Simulation summary

Q: What does SCAN give for RbBaHgBi [F-43m]?
A: The harmonic mean of the directional hole effective masses is 0.415 mₑ.

Q: What does WC give for Cd$_\text{Li}$ (site 1 of 2) in wurtz-kesterite Li$_2$ZnGeSe$_4$ (1 of 8 replaced) (remark: doubtful: it includes the strain energy of another functional's geometry)?
A: The substitution energy is 1.87 eV.